First-principles data

DFT (PBE) gives the Mn3Pt (10-10) surface in P63/mmc (8.9 Å slab) (remark: doubtful: it includes the strain energy of another functional's geometry) a specific surface energy of 2.48 J/m2. GFN1-xTB (tight binding) predicts that zinc-blende SiGe has a G_VRH of 39.03 GPa, a Hill Young's modulus EH of 100.0 GPa, a c11 of 114.2 GPa, a c12 of 57.34 GPa, a c44 of 48.25 GPa and a Poisson's ratio (Hill) of 0.281. DFT (PBEsol) predicts that the wolframite-type InTaO4 (001) surface (10.3 Å slab) has a calculated energy gap of 2.70 eV. DFT (PBE) gives the AlVO4 (100) surface in I-4m2 (5.5 Å slab) an electron affinity χ of 6.54 eV.